First-principles data

Crystal  System  Method  Remark  Result
rupture of the Si-O bond of Si(OH)2-O in cyclic Si(OH)2O(SiH2O)3 by HF in water, Si(OH)2O(SiH2O)3 serving as a cluster model of SiO2  associative attack at 1 molar etchant, with 3 more water molecules included explicitly  r²SCAN-D4/SMD//B3LYP-D4  this method missed its lab check  ΔG_TS1 vs. isolated reactants (Si–F bond making plus 3 H transfers, T = 25 °C) 49.2 kJ/mol; ΔG of the first intermediate (adduct) vs. separated reactants at 25 °C 16.6 kJ/mol; Gibbs free energy of the second intermediate (adduct) relative to the separated reactants at 25 °C 29.6 kJ/mol; Gibbs free energy change at 25 °C from the isolated reactants to the third transition state (transfer of hydrogen) 37.4 kJ/mol; relative free energy ΔG of the adduct INT3 at 25 °C with the separated reactants as reference 42.9 kJ/mol
Ge-Si bond breaking by HF(aq) in SiGe modeled as a Ge(SiH3)(OH)F-SiH3 cluster  associative attack at 1 molar etchant, with 3 more water molecules included explicitly  LC-ωPBE-D3(BJ)/SMD//B3LYP-D4  this method missed its lab check; in ωB97M-V/SMD it lies below a neighboring minimum, so is no barrier from that side  first transition-state free energy with respect to infinitely separated reactants (germanium–fluorine bond formation and hydrogen transfer, 25 °C) 28.0 kJ/mol
the aqueous cleavage of the Ge-Ge bond of GeH(OH)2-GeH3 (a cluster model of germanium) by NH2O⁻  3 further explicit waters, etchant at 1 mol/L, associative path  PBE0-D3(BJ)/SMD//B3LYP-D4  this method missed its lab check; no saddle was found, so a constrained structure stands in for it  free energy of the Ge–O bond-forming transition state TS1 relative to the isolated reactants at 25 °C 18.7 kJ/mol
wet-etch step in which H3PO4 cleaves the Si-O bond of Si(CH2OH)(OH)2-OSiH3, a cluster representing a low-κ film or a silane monolayer, in aqueous solution  associative attack at 1 molar etchant, with 3 more water molecules included explicitly  ωB97M-V/C-PCM//B3LYP-D4  this method missed its lab check; in ωB97M-V/SMD it lies below a neighboring minimum, so is no barrier from that side  free energy of the Si–O bond-forming transition state TS1 relative to the isolated reactants at 25 °C 55.2 kJ/mol
Si-O bond breaking by H3PO4(aq) in SiO2 modeled as a SiF3-OSi(OH)3 cluster  with 1 more explicit water and 1 M etchant, adduct-forming associative path  r²SCAN-D4/SMD//B3LYP-D4  this method missed its lab check; no saddle was found, so a constrained structure stands in for it  free energy of the Si–O bond-forming transition state TS1 relative to the isolated reactants at 25 °C 12.2 kJ/mol
Ge–Ge oxidation by H2O2(aq) in the Ge(OH)2F-GeH3 cluster model of Ge  3 additional explicit water molecules, 1 M etchant, stepwise oxidation  r²SCAN-D4/SMD//B3LYP-D4  this method missed its lab check; in ωB97M-V/SMD it lies below a neighboring minimum, so is no barrier from that side  first transition-state free energy with respect to infinitely separated reactants (germanium–oxygen bond formation and hydrogen transfer, 25 °C) 29.6 kJ/mol
wet-etch scission of the Si-Si bond of the phosphorus-doped silicon model cluster SiF3-SiH2PH2 by OH⁻  associative attack at 1 molar etchant, with 3 more water molecules included explicitly  LC-ωPBE-D3(BJ)/SMD//B3LYP-D4  this method missed its lab check; no saddle was found, so a constrained structure stands in for it  first transition-state free energy with respect to infinitely separated reactants (silicon–oxygen bond formation and hydrogen transfer, 25 °C) 44.2 kJ/mol
the aqueous cleavage of the Si-H bond of SiH2(OH)-H by HF  3 further explicit waters, etchant at 1 mol/L, associative path  DLPNO-CCSD(T)/CBS//B3LYP-D4 plus ωB97M-V/SMD solvation  this method missed its lab check; in ωB97M-V/SMD it lies below a neighboring minimum, so is no barrier from that side  ΔG_TS1 vs. isolated reactants (Si–F bond making plus 2 H transfers, T = 25 °C) 66.4 kJ/mol
the aqueous cleavage of the Zr-O bond of Zr(OH)3-OSi(OH)3 (a cluster model of a silicate of Zr) by F⁻  3 further explicit waters, etchant at 1 mol/L, a path on which the metal first binds the new group  PBE0-D3(BJ)/SMD//B3LYP-D4  this method missed its lab check; includes the metal's uptake of water; the metal may hold too few waters; forms with a further bridge, which can be much lower, were left out  Gibbs free energy of the first transition state (Zr-F bond formation and Zr-O bond cleavage) relative to the separated reactants at 25 °C 8.4 kJ/mol
Ge-Ge bond-breaking attack of OH⁻(aq) on the GeH2(GeH3)-GeH3 cluster model of germanium  etchant 1 mol dm⁻³, 1 additional explicit solvent water, direct route with no adduct  r²SCAN-D4/SMD//B3LYP-D4  this method missed its lab check; no saddle was found, so a constrained structure stands in for it; with so few waters the separated reactants lie too high, so the etchant seems too reactive  relative Gibbs free energy of TS1 (Ge-O bond making, Ge-Ge bond breaking, 25 °C, separated reactants = 0) 65.9 kJ/mol
the aqueous cleavage of the Si-O bond of Si(CH3)2(OH)-OSiH3 (a cluster model of a low-k organosilicate) by water (helped by NH3)  3 further explicit waters, etchant at 1 mol/L, associative path  ωB97M-V/C-PCM//B3LYP-D4  this method missed its lab check; in ωB97M-V/SMD it lies below a neighboring minimum, so is no barrier from that side  first transition-state free energy with respect to infinitely separated reactants (silicon–oxygen bond formation and hydrogen transfer, 25 °C) 82.8 kJ/mol
the aqueous cleavage of the Ge-Si bond of GeH(SiH3)(OH)-SiH3 (a cluster model of SiGe) by NH2O⁻  3 further explicit waters, etchant at 1 mol/L, direct path with no adduct  ωB97M-V/SMD//B3LYP-D4  this method missed its lab check; no saddle was found, so a constrained structure stands in for it  Gibbs free energy of the first transition state (Ge-O bond formation and Ge-Si bond cleavage) relative to the separated reactants at 25 °C 81.6 kJ/mol